Computed values

When an O atom (neighbours Ga at 1.82 Å (which has 4 O), In at 2.08 Å (5 O), In at 2.13 Å (5 O); 2.39 Å from the defect) at an O vacancy (charge +2; the missing O was bonded to 4 In; nearest metals In at 2.4 Å, In at 2.5 Å, In at 2.6 Å, In at 3.1 Å and In at 3.2 Å) in amorphous In-Ga-O with In:Ga = 3:1 is calculated with DFT-r2SCAN (remark: not checked against measurements; a learned potential made the glass; includes a lasting rearrangement of the glass; without the cell's charged background, about 0.2 eV higher per unit of positive charge; with the core hole its sign may differ), the initial-state oxygen 1s core-electron binding energy minus its mean value in the film without defects is 0.26 eV and the ΔEB(O 1s, initial state) with respect to the same site in the defect-free cell is 0.43 eV.
We ran DFT-r2SCAN on an O atom (bonded to 2 Ga and 1 Zn; 3.07 Å from the defect) at an O vacancy (charge 0; the missing O was bonded to 2 Ga and 1 Zn; nearest metals Ga at 1.5 Å, Ga at 1.8 Å, Zn at 2.7 Å, Ga at 3.4 Å and Zn at 3.5 Å) in amorphous InGaZnO_x (In/Ga/Zn molar ratio 1/3/2) (remark: not checked against measurements; a learned potential made the glass; with the core hole its sign may differ) and found that its initial-state oxygen 1s core-electron binding energy minus its mean value in the film without defects is -0.18 eV and its ΔEB(O 1s, initial state) with respect to the same site in the defect-free cell is 0.31 eV.
When an O atom (bonded to 3 In; 3.40 Å from the defect) at interstitial H (charge -1; as a hydroxyl; nearest metals In at 2.5 Å, Zn at 2.5 Å, In at 2.8 Å, Ga at 2.9 Å and In at 3.0 Å) in amorphous InGaZnO4 of low density (4.75 g/cm³) is calculated with DFT-r2SCAN (remark: not checked against measurements; a learned potential made the glass; metals trap two of the electrons, and in HSE06 such forms are almost never as stable as charge +1; without the cell's charged background, about 0.2 eV higher per unit of positive charge; with the core hole its sign may differ), the initial-state oxygen 1s core-electron binding energy minus its mean value in the film without defects is -0.11 eV and the ΔEB(O 1s, initial state) with respect to the same site in the defect-free cell is 0.02 eV.
We ran DFT-r2SCAN on interstitial H (charge +1) in amorphous InGaZnO_x (In/Ga/Zn molar ratio 5/1/6) (remark: not checked against measurements; a learned potential made the glass; without the cell's charged background, about 0.2 eV higher per unit of positive charge; with the core hole its sign may differ; some sites include a lasting rearrangement of the glass) and found that its initial-state O 1s BE shift (avg. over non-OH O within 4 Å of the defect vs. same atoms without it, avg. of 16 sites) is 0.08 eV, its lowest of 16 per-site averages of the initial-state O 1s XPS binding energy shift for non-hydroxyl oxygen within 4 Å of the defect, with respect to the same atoms in its absence is 0.00 eV and its initial-state ΔEB(O 1s) (mean for non-hydroxyl O within 4 Å of the defect, referenced to the same atoms in the defect-free cell, highest of 16 sites) is 0.21 eV.
We ran DFT-r2SCAN on an O atom (bonded to 4 In; 3.34 Å from the defect) at interstitial H (charge -1; as H on metal; nearest metals Zn at 1.6 Å, In at 2.1 Å, Ga at 2.7 Å, In at 2.8 Å and In at 3.3 Å) in amorphous InGaZnO_x (In/Ga/Zn molar ratio 2/2/1) (remark: not checked against measurements; a learned potential made the glass; usually not the lowest form at this charge; includes a lasting rearrangement of the glass; without the cell's charged background, about 0.2 eV higher per unit of positive charge; with the core hole its sign may differ) and found that its initial-state oxygen 1s core-electron binding energy minus its mean value in the film without defects is 0.14 eV and its ΔEB(O 1s, initial state) with respect to the same site in the defect-free cell is -0.10 eV.
We ran DFT-r2SCAN on an O atom (bonded to 2 In and 1 Ga; 3.29 Å from the defect) at interstitial H (charge +1; as a hydroxyl; nearest metals In at 2.4 Å, In at 2.8 Å, Zn at 2.8 Å, In at 2.8 Å and In at 2.9 Å) in amorphous InGaZnO_x (In/Ga/Zn molar ratio 3/1/1) (remark: not checked against measurements; a learned potential made the glass; without the cell's charged background, about 0.2 eV higher per unit of positive charge; with the core hole its sign may differ) and found that its initial-state oxygen 1s core-electron binding energy minus its mean value in the film without defects is -0.07 eV and its ΔEB(O 1s, initial state) with respect to the same site in the defect-free cell is 0.08 eV.
When an O atom (bonded to 3 Ga; 2.75 Å from the defect) at an O vacancy (charge +2; the missing O was bonded to 3 Ga; nearest metals Ga at 2.2 Å, Ga at 2.3 Å, Ga at 2.7 Å, Ga at 3.3 Å and Ga at 3.8 Å) in a-Ga2O3 is calculated with DFT-r2SCAN (remark: not checked against measurements; a learned potential made the glass; without the cell's charged background, about 0.2 eV higher per unit of positive charge; with the core hole its sign may differ), the initial-state oxygen 1s core-electron binding energy minus its mean value in the film without defects is 0.37 eV and the ΔEB(O 1s, initial state) with respect to the same site in the defect-free cell is 0.39 eV.
We ran DFT-r2SCAN on an O atom (bonded to 2 In and 2 Ga; 3.53 Å from the defect) at interstitial H (charge +1; as a hydroxyl; nearest metals Ga at 2.3 Å, In at 2.5 Å, Ga at 2.7 Å, Ga at 2.8 Å and In at 3.1 Å) in amorphous In-Ga-O with In:Ga = 1:2 (remark: not checked against measurements; a learned potential made the glass; without the cell's charged background, about 0.2 eV higher per unit of positive charge; with the core hole its sign may differ) and found that its initial-state oxygen 1s core-electron binding energy minus its mean value in the film without defects is 0.61 eV and its ΔEB(O 1s, initial state) with respect to the same site in the defect-free cell is 0.13 eV.
We ran DFT-r2SCAN on an O atom (bonded to 2 In, 1 Ga and 1 Zn; 3.48 Å from the defect) at an O vacancy (charge +2; the missing O was bonded to 1 In, 1 Ga and 2 Zn; nearest metals Zn at 1.9 Å, Ga at 2.0 Å, In at 2.0 Å, Zn at 2.7 Å and Zn at 3.7 Å) in amorphous InGaZnO_x (In/Ga/Zn molar ratio 2/1/1) (remark: not checked against measurements; a learned potential made the glass; includes a lasting rearrangement of the glass; without the cell's charged background, about 0.2 eV higher per unit of positive charge; with the core hole its sign may differ) and found that its initial-state oxygen 1s core-electron binding energy minus its mean value in the film without defects is 0.27 eV and its ΔEB(O 1s, initial state) with respect to the same site in the defect-free cell is 0.30 eV.
When an O atom (neighbours Ga at 1.85 Å (which has 3 O), In at 2.10 Å (5 O), In at 2.22 Å (6 O); 2.73 Å from the defect) at an O vacancy holding one H (charge +1; as H on metal; the missing O was bonded to 1 In, 1 Ga and 1 Zn; nearest metals Ga at 1.7 Å, Zn at 1.9 Å, In at 2.9 Å, Zn at 3.5 Å and Ga at 3.5 Å) in amorphous InGaZnO_x (In/Ga/Zn molar ratio 1/2/1) is calculated with DFT-r2SCAN (remark: not checked against measurements; a learned potential made the glass; includes a lasting rearrangement of the glass; without the cell's charged background, about 0.2 eV higher per unit of positive charge; with the core hole its sign may differ), the initial-state oxygen 1s core-electron binding energy minus its mean value in the film without defects is 0.12 eV and the ΔEB(O 1s, initial state) with respect to the same site in the defect-free cell is 0.51 eV.
When an O atom (bonded to 4 In; 2.59 Å from the defect) at interstitial H (charge -1; as H on metal; nearest metals In at 1.9 Å, In at 1.9 Å, Ga at 2.5 Å, Ga at 2.6 Å and In at 3.2 Å) in amorphous In-Ga-O with In:Ga = 2:1 is calculated with DFT-r2SCAN (remark: not checked against measurements; a learned potential made the glass; usually not the lowest form at this charge; includes a lasting rearrangement of the glass; without the cell's charged background, about 0.2 eV higher per unit of positive charge; with the core hole its sign may differ), the initial-state oxygen 1s core-electron binding energy minus its mean value in the film without defects is 0.19 eV and the ΔEB(O 1s, initial state) with respect to the same site in the defect-free cell is 0.09 eV.
We ran DFT-r2SCAN on an O atom (bonded to 2 In and 1 Ga; 2.43 Å from the defect) at an O vacancy holding two H (charge 0; as two H on metals; the missing O was bonded to 3 In and 1 Ga; nearest metals Ga at 1.9 Å, In at 2.3 Å, In at 2.3 Å, In at 2.4 Å and In at 3.5 Å) in amorphous InGaZnO_x (In/Ga/Zn molar ratio 5/1/3) (remark: not checked against measurements; a learned potential made the glass; with the core hole its sign may differ) and found that its initial-state oxygen 1s core-electron binding energy minus its mean value in the film without defects is -0.33 eV and its ΔEB(O 1s, initial state) with respect to the same site in the defect-free cell is -0.28 eV.